Simulation summary

| formula | system | functional | remark | result |
|---|---|---|---|---|
| Al-substituted rutile TiO$_2$ (16-f.u. supercell, 2 Al_Ti, 1 oxygen vacancy) | lowest arrangement found, (110) film strained 50% of the way to the lattice of SnO2, space group Cm | LDA | not checked against measurements; the rutile cell can't hold a distortion that may lower it; for one orientation of the dopants | energy cost of straining the stress-free cell 107.4 meV per formula unit; average biaxial stress (+ tensile, − compressive) 13.6 GPa; basal-parameter misfit strain imposed on the film plane (+ tensile, − compressive) 2.08 %; strain applied to the film plane via the c lattice parameter (tension positive) 4.80 % |
| bare TiN(100) | reaction Ru(chd)(CO)3 → Ru(chd)(CO)2* + CO* (Ru(chd)(CO)3 = tricarbonyl(1,3-cyclohexadiene)ruthenium) at a full inhibitor layer of pyridine (bound by pyridine → C5H4N* + ½ H2; 4.5 per nm²), less one molecule per cell,, 1.78 nm² cell | r2SCAN+rVV10 | - | transition-state Bader charge of the reacting Ti atom 1.95 e; transition-state Bader charge of the reacting Ru atom 0.78 e; transition-state Bader charge of the reacting C atom 1.10 e |
| amorphous WO3 with 4.1 OH per nm² (a model of tungsten's native oxide) | reaction O-H* + Hf(NMe2)4 → O-Hf(NMe2)3* + HNMe2 (Hf(NMe2)4 = tetrakis(dimethylamido)hafnium) at a full inhibitor layer of acetic acid (bound by AcOH + OH* → C2H3O2* + H2O; 3.4 per nm²), 1.46 nm² cell | r2SCAN+rVV10 | not checked against measurements; from a constrained structure, not a true saddle; may be too low, as electrons probably enter the slab's coarsely sampled conduction band; one patch of a glass that a learned potential made; the true top may be higher | transition-state level, with the zero of energy at the separated reactants -0.87 eV; reaction barrier from the adsorbed state 0.82 eV; ΔE$_{TS}$, inhibited minus uninhibited surface, each at its best site 0.53 eV |
| Cl atom transfer from adsorbed Al(CH$_3$)$_2$BrCl to the Al-terminated Al$_3$Ta(110) surface, leaving Al(CH$_3$)$_2$Br* | - | harmonic transition-state theory on r2SCAN+rVV10//rev-vdW-DF2 | the same calculation in rev-vdW-DF2 missed its lab check on barriers; an earlier saddle may be higher | log₁₀ of the forward rate constant k$_f$ (s⁻¹) at 200 °C 6.3; log₁₀ of the forward rate constant k$_f$ (s⁻¹) at 300 °C 7.5; log₁₀ of the forward rate constant k$_f$ (s⁻¹) at 400 °C 8.2; base-10 logarithm of the per-site reverse rate constant in s⁻¹ at 300 °C and unit coverages 5.2 |
| Ru(0001) (clean surface) | ordered monolayer of the thiol C10H5F17S (R-SH → RS* + ½ H2, R = 1H,1H,2H,2H-perfluorodecyl), surface density 3.17 molecules per nm², 2 in each cell | rev-vdW-DF2 | this kind of calculation missed its lab check; such changes were mostly too negative | work function shift ΔΦ on coating -0.40 eV |
| SiH$_3$⁺ + Sb(SiH$_3$)$_2$ + 2e⁻ fragmentation channel of gas-phase Sb(SiH$_3$)$_3$ under electron impact | - | B2GP-PLYP-D3(BJ)//ωB97X-D3(BJ) | not checked against measurements | thermochemical threshold at 0 K 10.57 eV |
| gas-phase dissociation InMe2(SiCl3) → InMe(SiCl3) + CH3 | - | PBE0-D3(BJ)//ωB97X-D3(BJ) | not checked against measurements | bond dissociation energy D_0 2.57 eV |
| gas-phase reaction Si(CH3)3(NHSi(CH3)3) + cyclo[NHSiH2NHSiH2] → Si(CH3)3(cyclo[NSiH2NHSiH2]) + Si(CH3)3(NH2) | second reactant: a molecular model of a silazane ring of two Si; surface modeled: silicon nitride | r2SCAN-D4//ωB97X-D3(BJ) | not checked against measurements; a structure keeps a stray imaginary mode | enthalpy of the singlet transition state relative to the separated reactants at 298 K 133.5 kJ mol⁻¹ |